Calculated properties

When Cu2C3S3 [P-1] is calculated with r2SCAN with spin–orbit coupling (remark: The undoped crystal's own electrons and holes change the coefficient by 10 μV/K or more up to 10²¹ per cm³ at 300 K, up to 10²¹ at 600 K and up to 10²¹ at 900 K, and the second set's often at heavier doping and lower temperature too. Those values, of which some even have their sign reversed, hang on the overlap, and on giving electrons and holes the same relaxation time. r2SCAN can close a real gap. HSE06 gives these bands no gap), the undoped conductivity over relaxation time (best conducting, 300 K) is 110 ×10¹⁸ per Ω m s, the undoped conductivity over relaxation time (best conducting, 600 K) is 110 ×10¹⁸ per Ω m s, the undoped conductivity over relaxation time (best conducting, 900 K) is 120 ×10¹⁸ per Ω m s, the undoped conductivity over relaxation time (second, 300 K) is 49 ×10¹⁸ per Ω m s, the undoped conductivity over relaxation time (second, 600 K) is 52 ×10¹⁸ per Ω m s and the undoped conductivity over relaxation time (second, 900 K) is 59 ×10¹⁸ per Ω m s. We ran r2SCAN with spin–orbit coupling on p-type transport in 4H-aluminum nitride and found that its highest power factor over relaxation time (300 K) is 15 ×10¹⁰ W/(m K² s), its highest power factor over relaxation time (600 K) is 38 ×10¹⁰ W/(m K² s) and its highest power factor over relaxation time (900 K) is 60 ×10¹⁰ W/(m K² s). When Zr3Si2 [P4/mbm] is calculated with r2SCAN, the resistivity rise at 300 K is 0.38 % per K, the resistivity at 77 K is 4.2 μΩ cm, the resistivity of 8nm wire along best of three axes at 300 K is 45 μΩ cm, the current weighted mean free path at 300 K is 4.6 nm, the Drude lifetime at 300 K is 11 fs and the electronic thermal conductivity by Wiedemann Franz at 300 K is 21 W/(m K). When MnGeO₄ [#65] is calculated with r2SCAN+U, the nearest neighbours (Ge–O) is 1.87 Å and the nearest neighbours (Mn–O) is 1.88 Å. We ran r2SCAN+U on V₂Cr₄O₉ [#165] (T = 300 K) and found that its lattice thermal conductivity (a) is 20 W/(m K), its lattice thermal conductivity (b) is 20 W/(m K) and its lattice thermal conductivity (c) is 20 W/(m K). We ran r2SCAN+U on V₂CoMg₂O₈ [#64] and found that its highest phonon frequency is 954 cm-1, its highest longitudinal phonon frequency at gamma is 948 cm-1, its mean phonon frequency is 407 cm-1, its Debye temperature of the mean phonon frequency is 782 K, its widest phonon gap is 154 cm-1 and its zero point energy is 75.8 meV/atom. We ran r2SCAN on NaP₄N₇ [#15] and found that its rms displacement at 298 K (N, a) is 0.076 Å, its rms displacement at 298 K (N, b) is 0.071 Å and its rms displacement at 298 K (N, c) is 0.066 Å. We ran r2SCAN+U and HSE06 on SnMnGeO₆ [#102] (remark: signs depend on the cell's orientation) and found that its piezoelectric strain coefficient (d15) is 0.8 pC/N, its piezoelectric strain coefficient (d31) is 0.1 pC/N and its piezoelectric strain coefficient (d33) is 0.0 pC/N. We ran r2SCAN with spin–orbit coupling on ST12 germanium (remark: The undoped crystal's own electrons and holes change the coefficient by 10 μV/K or more up to 10¹⁸ per cm³ at 600 K and up to 10¹⁹ at 900 K, and the second set's often at heavier doping and lower temperature too. Those values hang on the gap, and on giving electrons and holes the same relaxation time. r2SCAN usually makes a gap too narrow. HSE06 gives these bands a gap of 0.93 eV) and found that its undoped conductivity over relaxation time (a, 600 K) is 0.016 ×10¹⁸ per Ω m s, its undoped conductivity over relaxation time (a, 900 K) is 0.27 ×10¹⁸ per Ω m s, its undoped conductivity over relaxation time (c, 600 K) is 0.010 ×10¹⁸ per Ω m s and its undoped conductivity over relaxation time (c, 900 K) is 0.19 ×10¹⁸ per Ω m s. We ran r2SCAN on MgScO₄B [#26] and found that its strongest infrared line is 1210 cm-1, its strongest infrared line's intensity is 1068 km/mol, its total infrared intensity is 6254 km/mol and its highest polar longitudinal frequency is 1424 cm-1. When Ga₅AgSe₈ [#111] is calculated with r2SCAN+rVV10 (remark: without LO-TO splitting), the top optical phonon is 290 cm-1. When YPSe3S [P-1] is calculated with r2SCAN+rVV10, the rms displacement along one axis at 0 K (Y) is 0.046 Å, the rms displacement along one axis at 0 K (P) is 0.049 Å, the rms displacement along one axis at 0 K (Se) is 0.048 Å and the rms displacement along one axis at 0 K (S) is 0.057 Å. We ran r2SCAN on Cr5Si3 [I4/mcm] and found that its highest phonon frequency is 563 cm-1, its mean phonon frequency is 276 cm-1, its Debye temperature of the mean phonon frequency is 529 K, its widest phonon gap is 0 cm-1, its zero point energy is 51.3 meV/atom and its isochoric specific heat at 298 K is 0.496 J/(g K). Experiment gives Cr5Si3 (I4/mcm) a Debye temperature of 502 K (film, Bloch-Grüneisen fit with parallel resistor, resistivity fit). When CuTaO3 [Pnma] is calculated with r2SCAN with spin–orbit coupling (remark: The undoped crystal's own electrons and holes change the coefficient by 10 μV/K or more up to 10¹⁸ per cm³ at 600 K and up to 10²⁰ at 900 K, and the second set's often at heavier doping and lower temperature too. Those values, of which some even have their sign reversed, hang on the gap, and on giving electrons and holes the same relaxation time. r2SCAN usually makes a gap too narrow. HSE06 gives these bands a gap of 2.03 eV; The holes are so heavy that they may hop rather than move in bands, which the calculation assumes), the undoped carriers of each sign (600 K) is 1.6e+17 per cm³ and the undoped carriers of each sign (900 K) is 5.5e+18 per cm³. We ran r2SCAN on In₃Lu₅O [#140] and found that its plasma energy (a) is 1.5 eV and its plasma energy (c) is 1.8 eV. When CaCr2Se4 [P2/m] (at 300 K) is calculated with r2SCAN, the frequency below which heat is carried (50%) is 75 cm-1 and the frequency below which heat is carried (90%) is 158 cm-1.